Simulation summary

Formula & System & Functional & d_Al–O (newly formed bond, final state) [Å] \\
\hline
monoclinic HfO2(-111) hydroxylated to 2.3 terminal OH/nm² and 2.3 bridging OH/nm² & reaction O-H* + AlHMe2 → O-AlMe2* + H2 (first ligand exchange), 1.31 nm² cell & r²SCAN+rVV10 & 1.77 \\